Compound	Symmetry	System	Functional	Remark	Substitutional energy [eV]
Ni3In	P63/mmc	Al substituting for In, 1 in 6	OFR2	doubtful: it includes the strain energy of another functional's geometry	-1.09
Tl2ZrF6	P-3m1	Cd substituting for Tl, 1 in 6	r2SCAN	-	1.75
MoOCl3	C2	P substituting for O, 1 in 6	rVV10	-	4.26
hexagonal Y2NbIr3	P63/mmc	Ta_Nb, 1 in 6	r²SCAN+SOC	doubtful: it includes the strain energy of another functional's geometry	-0.26
trigonal Ge5Si	P31m	In_Si, 1 in 6	LDA	doubtful: it includes the strain energy of another functional's geometry	0.55
wurtzite MgSe	P63mc	I substituting for Se, 1 in 36	r²SCAN+rVV10	doubtful: it includes the strain energy of another functional's geometry	2.54
monoclinic Ta2RuSi2	C2/m	Al_Si, 1 in 12	PET-MAD-S 1.6 (machine-learned potential)	-	0.82
monoclinic La2Ag3Cu2	C2/m	Pb_Ag (11-fold site), 1 in 12	r²SCAN+SOC	doubtful: it includes the strain energy of another functional's geometry	-0.32
anti-ThCr2Si2-type La2BiO2	-	vanadium incorporated on the La sublattice, 1 in 10	HSE06	-	3.36
tetragonal Fe3Ni	I4/mmm	Au_Fe (site 1 of 2), 1 in 27	SevenNet-0 (machine-learned potential)	-	1.06
TiTa4NbC6	Pmm2	Sn substituting for Nb, 1 in 4	optB86b-vdW	doubtful: it includes the strain energy of another functional's geometry	5.29
tetragonal In7As5Sb2	I-4m2	Pb_In (site 4 of 4), 1 in 14	HSE06	-	1.30
ilmenite NiTiO3	R-3	Si_Ti, 1 in 8	r²SCAN+rVV10	not the ground state	1.99
rhombohedral ScInMn2O6	R3	Ge_In, 1 in 4	GAM	doubtful: it includes the strain energy of another functional's geometry	-0.14
triclinic Cu3Nb2O8	P-1	Ce_Nb, 1 in 4	r2SCAN	not the ground state; doubtful	0.18
YbCuSb	Cmc21	As substituting for Sb, 1 in 8	PBEsol	doubtful: the cells may differ in a second way, such as a distortion that only some of them made, so their differences needn't come from the stated change	-0.16
MgGa2SnAs4	I-42m	Hg substituting for Ga, 1 in 10	r2SCAN	-	1.61
tetragonal PbSi3	P-4m2	Al_Pb, 1 in 8	LAK	doubtful: it includes the strain energy of another functional's geometry	-0.82
orthorhombic KAuSe	Cmcm	Zn_Au, 1 in 8	mBEEF	doubtful: it includes the strain energy of another functional's geometry	1.75
CsCl-type PdIn	-	Sc_In, 1 in 16	r2SCAN	-	-1.26
orthorhombic La2NiGa8	Cmmm	Zn_Ga (site 2 of 3), 1 in 24	r2SCAN	doubtful: the cells may differ in a second way, such as a distortion that only some of them made, so their differences needn't come from the stated change	0.19
trigonal Hf3Zr3IrSb2	P31m	Mn_Zr, 1 in 9	HSE06	-	1.57
rhombohedral Ga3VO7	R3m	Ti_Ga, 1 in 9	PBEsol	-	-2.57
rhombohedral MgCr3VS8	R3m	Sn_Cr, 1 in 6	PBEsol	-	0.77
trigonal Zr6RuBi2	P31m	Na_Zr (14-fold site), 1 in 18	HSE06	-	1.77
tetragonal Zr4NiGe	I422	As_Ge, 1 in 4	PBEsol	-	-0.85
tetragonal ZrIn2Al	I4/mmm	Zn_Al, 1 in 9	PBEsol	-	0.37
In2SnTe	I-42d	Zn substituting for In, 1 in 16	PBEsol	-	0.44
monoclinic La2Pd2Cu	C2/m	Ag_Cu, 1 in 6	HSE06	doubtful: it includes the strain energy of another functional's geometry	-0.16
HfTi3N4	I4/mmm	B substituting for N (next to 1 Hf and 5 Ti), 1 in 16	PET-OMat-S (machine-learned potential)	-	2.39
Mg2GeO4	Fd-3m	Ag substituting for Mg, 1 in 16	r²SCAN+rVV10	-	7.21
luzonite (Cu3AsS4)	-	Zn_As, 1 in 5	r²SCAN+SOC	doubtful: it includes the strain energy of another functional's geometry	-1.13